Simulation summary

Task: estimate the r2SCAN+rVV10 result for (Si, Ce)-codoped t-Hf₀.₅Zr₀.₅O₂ (P42/nmc) with dopants on 6.25% and 6.25% of cation sites, respectively (zero external stress, random alloy modelled by one Hf₁₄Zr₁₄Si₂Ce₂O₆₄ SQS) (remark: the tetragonal cell is distorted, and is tetragonal only on average; the cell is held, and may deform if free).
Answer: ⟨Z*⟩ of Si 3.88 e, ⟨Z*⟩ of Hf 5.29 e, ⟨Z*⟩ of Zr 5.38 e, ⟨Z*⟩ of Ce 5.40 e and ⟨Z*⟩ of O -2.62 e